With r2SCAN, we obtain for an added bromine atom in amorphous Ta36Si14N50 (average over simulation cells) (remark: not checked against measurements; one hop may have a higher saddle; an unconverged hop may be higher; leaves out a cell with no converged saddle; a learned potential made the glass) a zero-point correction to the activation energy of permeation (from Br2 gas) of 0.02 eV.